Calculated properties

PBEsol+DMFT gives FeCo<sub>2</sub>Al<sub>4</sub> (I4/mmm) a highest long-lived on-site d-electron moment in the paramagnetic (PM) phase of 0.199 μB, a max. instantaneous d moment of 1.654 μB and a mass enhancement factor of 1.435.
LDA gives chalcopyrite AgAlS2 (I-42d) an energy difference ΔE with respect to the Ama2 phase of -94.92 meV per atom.